First-principles data

VIr2N in R3m, (0001) surface / r2SCAN / surface energy 1.98 J/m²
β-GeSe2 in P21/c, (001) surface / r2SCAN+rVV10 / surface energy 0.11 J/m²
ordered BaHf₀.₂₅Ti₀.₇₅O₃(1 0 0) surface in I4mm, No. 107 / r2SCAN / surface energy 1.46 J/m²
ReAlSi in P4/nmm, (101) surface / r2SCAN / surface energy 2.70 J/m²
Cs₂Pt(CN)₄(1 1 2) surface in I4/mcm, No. 140 / r2SCAN / surface energy 0.12 J/m²
Ga₅Al₆SbAs₁₀(1 1 0) surface in Imm2, No. 44 / r2SCAN / surface energy 0.87 J/m²
Hf₂C(2 1 0) surface in P4₂/mnm, No. 136 / r2SCAN / surface energy 2.11 J/m²
(CO₂)(SO₂F₂) in Cmm2, No. 35, (1 0 0) face / r2SCAN+rVV10 / surface energy 0.12 J/m²